Calculated properties

r2SCAN meta-GGA predicts that a sheet of VWS₂Se₂ (remark: doubtful) has a vacuum work function of 4.78 eV.
PW91 gives a sheet of TaNbS₂Te₂ (remark: doubtful) a vacuum work function of 4.92 eV.
DFT (PBE) gives a sheet of Ge2S2TeSe (-1.6% biaxial strain in its plane) (remark: doubtful) a vacuum work function of 4.82 eV.
DFT-LDA predicts that a sheet of ReMoS₂Se₂ (+1.5% biaxial strain in its plane) (remark: doubtful) has a vacuum work function of 4.42 eV.
DFT (PBEsol) gives a sheet of SnWS2Se2 (remark: doubtful) a vacuum work function of 5.32 eV.
DFT (PBEsol) predicts that a sheet of Hf₂Ti₂S₄TeSe₃ (+1.5% uniaxial strain along a shortest lattice vector, other dimensions held) (remark: doubtful) has a vacuum work function of 5.37 eV.
PW91 predicts that a sheet of VS₂ has a vacuum work function of 5.42 eV.
DFT (PBEsol) gives a sheet of TaMoSe₄ a vacuum work function of 5.48 eV.